DFT results

Q: What does PET-OMat-S (machine-learned potential) give for a neutral vacancy on the Ru sublattice in Sc<sub>3</sub>Ru<sub>2</sub>IrAl<sub>3</sub> (space group P-62m) (27-atom cell, μ<sub>i</sub> = μ<sub>i</sub>(pure element))?
A: The formation energy is 1.21 eV.

Q: What does HSE06 give for a neutral Sb vacancy (site 2 of 3) in GaAl5As3Sb3 (space group Pm) (24-atom cell, from the pure elements) (remark: doubtful: it includes the strain energy of another functional's geometry)?
A: The formation energy is 3.51 eV.

Q: What does PBEsol give for a neutral Ag vacancy in Pd2AgSn (space group P4/mmm) (32-atom cell, from the pure elements)?
A: The formation energy is 0.70 eV.

Task: estimate the N12 result for a neutral vacancy on the Pt sublattice (site 1 of 4) in Hf<sub>2</sub>Pt<sub>9</sub>Ga (space group P4/mmm) (24-atom cell, μ<sub>i</sub> = μ<sub>i</sub>(pure element)) (remark: doubtful: it includes the strain energy of another functional's geometry).
Answer: formation energy 1.78 eV

Q: What does SevenNet-0 (machine-learned potential) give for neutral O at an interstitial site in CsLiZrF<sub>6</sub> (space group P312) (27-atom cell, μ<sub>i</sub> = μ<sub>i</sub>(pure element))?
A: The formation energy is 2.27 eV.

Task: estimate the r2SCAN result for a neutral vacancy on the Mn sublattice in MnFeSi<sub>2</sub> (space group P2<sub>1</sub>) (32-atom cell, μ<sub>i</sub> = μ<sub>i</sub>(pure element)).
Answer: formation energy 1.23 eV

Q: What does N12 give for a neutral Mn vacancy (site 2 of 2) in Mn4AuC2As (space group P-6m2) (32-atom cell, from the pure elements) (remark: doubtful: it includes the strain energy of another functional's geometry)?
A: The formation energy is 2.84 eV.

Task: estimate the PET-OMAD-S (machine-learned potential) result for a neutral Cu vacancy (12-fold site) in Ag7Cu3 (space group R-3m) (40-atom cell, Cu-rich).
Answer: formation energy 1.00 eV

Task: estimate the r2SCAN+SOC result for a neutral Ir vacancy in Sr2Ir3Rh (space group R-3m) (24-atom cell, from the pure elements).
Answer: formation energy 1.40 eV

Q: What does r2SCAN give for neutral C at an interstitial site in Ba<sub>2</sub>Au<sub>3</sub>Zn<sub>4</sub>Sn (space group P-4m2) (30-atom cell, μ<sub>i</sub> = μ<sub>i</sub>(pure element))?
A: The formation energy is 2.52 eV.

Task: estimate the PET-MAD-S 1.6+D3(BJ) (machine-learned potential) result for a neutral F interstitial in RbSbTe2 (space group R-3m) (28-atom cell, from the pure elements).
Answer: formation energy -3.25 eV

Task: estimate the PBEsol result for a neutral vacancy on the Ga sublattice (4-fold site) in Cs<sub>2</sub>Ga<sub>3</sub> (space group Fmmm) (supercell size: 30 atoms, chemical potential limit: Cs-rich).
Answer: formation energy 0.93 eV

Task: estimate the LDA result for a neutral Ni interstitial in Ni<sub>3</sub>Ga<sub>7</sub> (space group Im-3m) (supercell size: 40 atoms, chemical potential limit: Ga-rich) (remark: doubtful: it includes the strain energy of another functional's geometry).
Answer: formation energy 1.34 eV

Q: What does HSE06 give for a neutral O interstitial in VNbMo<sub>2</sub>O<sub>10</sub> (space group P4mm) (28-atom cell, μ<sub>i</sub> = μ<sub>i</sub>(pure element)) (remark: doubtful: it includes the strain energy of another functional's geometry)?
A: The formation energy is -0.65 eV.

Task: estimate the optB88-vdW result for a neutral vacancy on the Au sublattice in CaAuBi (space group Cmc2<sub>1</sub>) (24-atom cell, μ<sub>i</sub> = μ<sub>i</sub>(pure element)) (remark: doubtful: it includes the strain energy of another functional's geometry).
Answer: formation energy 0.28 eV

Q: What does HSE06 give for a neutral Zr vacancy in ZrIrIn5 (space group P4/mmm) (28-atom cell, from the pure elements) (remark: doubtful: it includes the strain energy of another functional's geometry)?
A: The formation energy is 0.46 eV.